Crystal	Space group	Case	Functional	Remark	Mean outward relaxation of the nearest neighbours around the defect [Å]	Maximum host-atom displacement [Å]
Si2CGe	Cm	neutral point defect Ge(Si) (site 8 of 8), 48 atoms/cell	r2SCAN meta-GGA	-	0.090	0.092
TiFe4Zn	F-43m	neutral point defect Va(Fe), 24 atoms/cell	r2SCAN meta-GGA	doubtful	-0.140	0.194
Ba3Fe2PbO9	P-3m1	neutral O vacancy (next to 2 Fe), 30-atom cell	r2SCAN meta-GGA	-	0.205	0.206
SnGeSi2O8	P2	neutral point defect Va(Si) (site 2 of 2), 24 atoms/cell	HSE06 hybrid DFT	-	0.116	0.237